Within rev-vdW-DF2//r²SCAN+rVV10, the reaction O-H* + HfCp2Cl2 → O-Hf(C5H5)2Cl* + HCl (HfCp2Cl2 = dichlorobis(cyclopentadienyl)hafnium) at a full inhibitor layer of acetic acid (bound by AcOH + OH* → C2H3O2* + H2O; 3.4 per nm²), less one molecule per cell, on amorphous SiO₂ with 4.1 OH/nm² (cell footprint 1.45 nm²) (remark: not checked against measurements; an unconfirmed saddle; one patch of a glass that a learned potential made; the slab has a lower form) is found to have a transition-state energy (relative to the separated reactants) of 0.18 eV, an activation barrier (from the adsorbed state) of 1.06 eV and a shift of the transition-state energy by the inhibitor (inhibited less uninhibited surface, each at its best site) of 0.47 eV.
The reaction [C4H7O2]* + HfCp(NMe2)3 → NMe2* + [C4H7O2]Hf(C5H5)(NMe2)2* (HfCp(NMe2)3 = (cyclopentadienyl)tris(dimethylamido)hafnium) at a full inhibitor layer of butanoic acid (bound by nPrCOOH + OH* → C4H7O2* + H2O; 5.0 per nm²) on amorphous HfO₂ with 6.7 OH/nm² (cell footprint 1.19 nm²) was studied in ωB97M-V//r²SCAN+rVV10 (remark: not checked against measurements; from a constrained structure, not a true saddle; one patch of a glass that a learned potential made), where its transition-state energy (relative to the separated reactants) equals 2.73 eV and its activation barrier (from the adsorbed state) equals 3.70 eV.
Within optB88-vdW//r²SCAN+rVV10, the reaction [S]* + Mo(PhEt)2 → [S]Mo(PhEt)* + PhEt (Mo(PhEt)2 = bis(ethylbenzene)molybdenum) at a full inhibitor layer of butanethiol (bound by BuSH → C4H9* + S* + ½ H2; 2.7 per nm²) on bare W(110) slab (cell footprint 1.48 nm²) (remark: not checked against measurements; a structure isn't fully relaxed; from a constrained structure, not a true saddle) is found to have a transition-state energy (relative to the separated reactants) of 1.22 eV.
Within rev-vdW-DF2//r²SCAN+rVV10, the reaction O-H* + HfCl4 → O-HfCl3* + HCl on amorphous Al₂O₃ with 7.2 OH/nm² (cell footprint 1.11 nm²) (remark: r2SCAN+rVV10 missed its lab check on barriers; one patch of a glass that a learned potential made; other bonds change too; the saddle may be that of another motion; the slab has a lower form) is found to have a transition-state energy (relative to the separated reactants) of -1.32 eV.
The reaction MoOF4 → MoOF3* + F* on bare Ru(0001) slab (cell footprint 1.01 nm²) was studied in RPBE//r²SCAN+rVV10 (remark: r2SCAN+rVV10 missed its lab check on barriers; a higher saddle may lie on the way), where its transition-state energy (relative to the separated reactants) equals -0.15 eV.
Within optB88-vdW//r²SCAN+rVV10, the reaction N-H* + HfCp(NMe2)3 → N-Hf(C5H5)(NMe2)2* + HNMe2 (HfCp(NMe2)3 = (cyclopentadienyl)tris(dimethylamido)hafnium) at a full inhibitor layer of hexafluoroacetylacetone (enol) (bound by Hhfac + NH2* → C5HO2F6* + NH3; 1.7 per nm²) on a-Si₃N₄ with 4.3 NH₂/nm² and 4.3 NH/nm² (cell footprint 1.16 nm²) (remark: not checked against measurements; an unconfirmed saddle; its edge-sharing tetrahedra may be unusually reactive; one patch of a glass that a learned potential made; the slab has a lower form) is found to have a transition-state energy (relative to the separated reactants) of 1.02 eV, an activation barrier (from the adsorbed state) of 1.95 eV and a shift of the transition-state energy by the inhibitor (inhibited less uninhibited surface, each at its best site) of 1.64 eV.
Within r²SCAN+rVV10, the reaction MoF6 → MoF6* (between the inhibitors) at a full inhibitor layer of butylphosphonic acid (bound by BuPO3H2 → PC4H10O3* + ½ H2; 5.6 per nm²), less one molecule per cell, on bare TiN(100) (1.78 nm² cell) (remark: not checked against measurements; the top may be a constrained point on the way into the layer) is found to have a transition-state energy (relative to the separated reactants) of -1.55 eV.